Computed values

Crystal  Symmetry  Case  Theory  Result
Fe5SiB2(101)  I4/mcm  top layer a half-occupied layer of Si, then Fe  r²SCAN  surface relaxation Δz of the outer Si atoms (relative to the slab center, outward positive) 0.05 Å
elemental silicon (Si)  -  Ge_Si–C_i  HSE  E_b (Fermi energy at the valence band edge, energy released on pairing) 0.08 eV; E_b (Fermi energy at mid-gap, energy released on pairing) 0.08 eV; E_b (Fermi energy at the conduction band edge, energy released on pairing) 0.08 eV; E_b (neutral defects, energy released on pairing) 0.08 eV